Simulation summary

r2SCAN on r2SCAN+rVV10 geometries gives intact adsorbed RuCpEt(CO)2 on Mo(110), with half a layer of O in threefold hollows (2×1) (coverage 0.89 per nm²) a work function with the adsorbate present of 4.13 eV.